## monoclinic KTlTe₅ in Cm, monoclinic, Ba atom occupying a K lattice site, 1 in 4
DFT (PBEsol) results
density of states within about 0.4 eV of the Fermi level: 0.223 states/eV per atom

## HfMnPd14 in P4/mmm, neutral Mn-on-Pd antisite (site 2 of 5), 32-atom cell
DFT (PBEsol) results
density of states within about 0.4 eV of the Fermi level: 1.012 states/eV per atom
spin polarisation near the Fermi level: 0.37 %
net spin moment of the cell: 13.44 μB
largest spin moment on one atom: 3.968 μB

## orthorhombic La₃Pd in Cmcm, orthorhombic, neutral La vacancy (14-fold site), 24-atom cell
DFT (PBEsol) results
density of states within about 0.4 eV of the Fermi level: 1.308 states/eV per atom

## Hf₂TlC MAX phase, S atom occupying a C lattice site, 25% S
rSCAN results
density of states within about 0.4 eV of the Fermi level: 0.346 states/eV per atom

## orthorhombic ordered Zr₂.₅Ti₂.₅Ge₃ in Amm2, orthorhombic, neutral Zr vacancy (next to 5 Ge, 5 Ti and 5 Zr), 32-atom cell
DFT (r2SCAN) results
density of states within about 0.4 eV of the Fermi level: 0.610 states/eV per atom

## MnCo2Sn in Fm-3m, Pt substituting for Sn, 1 in 8
AM05 results
density of states within about 0.4 eV of the Fermi level: 0.643 states/eV per atom
spin polarisation near the Fermi level: 8.65 %
net spin moment of the cell: 42.24 μB
largest spin moment on one atom: 3.194 μB

## monoclinic V₉Mo₂ in C2/m, monoclinic
DFT (r2SCAN) results
density of states within about 0.4 eV of the Fermi level: 1.298 states/eV per atom

## orthorhombic ZrCoGe in Cmc2₁, orthorhombic
optB88-vdW results
density of states within about 0.4 eV of the Fermi level: 0.899 states/eV per atom

## orthorhombic Mo₁₀B₅C in F222, orthorhombic, far pair
DFT (PBEsol) results
density of states within about 0.4 eV of the Fermi level: 0.546 states/eV per atom

## cubic Pt₆CuSb in Fm3̄m, cubic
DFT (PBEsol) results
density of states within about 0.4 eV of the Fermi level: 0.747 states/eV per atom

## rhombohedral Y₄Zn₃Ga in R3̄m, rhombohedral, neutral Y vacancy (next to 1 Ga and 7 Zn), 32-atom cell
hybrid DFT (HSE06) results
density of states within about 0.4 eV of the Fermi level: 0.630 states/eV per atom

## AuCu4 in C2/m, neutral Cu vacancy, 30-atom cell
hybrid DFT (HSE06) results
density of states within about 0.4 eV of the Fermi level: 0.223 states/eV per atom